DFT results

Calculations on L10 NiPt [P4/mmm] (spins ferromagnetic) with GGA-PBEsol yield an atomic volume of 13 Å³/atom.